DFT results

* reaction Ru(EtCp)(dmpd)* → Ru(EtCp)* + dmpd* on Ru(0001) precovered with 1.3 (EtCp) per nm², 1.59 nm² cell, dmpd: 2,4-dimethylpentadienyl: rev-vdW-DF2 (remark: this method missed its lab check on clean surfaces' barriers; only an estimate, as no saddle converged) forward activation barrier from the adsorbed reactant 2.26 eV, transition-state energy referenced to the vapor-phase reactant 1.06 eV
* reaction Mo((CH3)3CN)2(N(CH3)2)2* → Mo(CH3C(CH2)(CH3)N)((CH3)3CN)(N(CH3)2)2* + H* on Mo(110) precovered with 14.3 Zn per nm², 1.75 nm² cell: optB88-vdW//rev-vdW-DF2 (remark: the same calculation in rev-vdW-DF2 missed its lab check on clean surfaces' barriers) forward activation barrier from the adsorbed reactant 1.93 eV, transition-state energy referenced to the vapor-phase reactant 0.50 eV
* CHCHO* → HCO* + CH* on Rh(211): RPBE//rev-vdW-DF2 forward activation barrier from the adsorbed reactant 1.05 eV